{"compound": "tantalum arsenide (TaAs)", "space_group": "I41md, #109", "system": "free-standing 0.59 nm thick (001) film, non-symmetric slab, 4 layers of atoms, tantalum-terminated upper face decorated with ordered fluorine adatoms at an areal density of 8.4 nm⁻²", "method": "PBEsol on rescaled r2SCAN geometries", "remark": "this method missed its lab check on elements' work functions", "average work function of the top and bottom surfaces [eV]": 5.45}
{"compound": "wurtzite AlN", "space_group": "P63mc", "system": "Mg on Al's site next to a vacancy of Al, net spin 3 μB at charge -1 and 2 μB at charge -2", "method": "hybrid DFT (HSE06)", "remark": "the spin is unsure; the pair isn't bound at some charges", "configuration-coordinate difference ΔQ between the q = -1 and q = -2 equilibrium geometries [amu^½ Å]": 1.02, "peak atomic displacement for the -1/-2 charge-state pair [Å]": 0.10}
{"compound": "gallium antimonide (GaSb)", "system": "sulfur atom occupying an antimony lattice site (S_Sb), +1 charge state, T_d symmetry", "method": "RPBE at r2SCAN's lattice", "mean bond length d_S–Ga from the defect S to its 4 nearest Ga atoms (64-atom host supercell, 1×1×1 k-mesh) [Å]": 2.548}
{"compound": "unsupported (101) nanosheet comprising 6 cationic layers of t-Hf0.5Zr0.5O2 (P42/nmc)", "system": "Miller indices for a 3.6 × 3.6 × 5.2 Å cell, alternating Hf and Zr planes, unpassivated, 2 Sc_Hf + 1 V_O per 45 Å² cell, dopants in the surface cation layer", "method": "PBEsol on r2SCAN+rVV10 geometries", "remark": "not checked against measurements; the doped film is only metastable", "Sc doping energy relative to bixbyite Sc2O3 as reactant and monoclinic HfO2 as product [eV per Sc]": -0.127, "doping-induced shift of the dopant-side vacuum level relative to the far-side vacuum level [eV]": -0.24}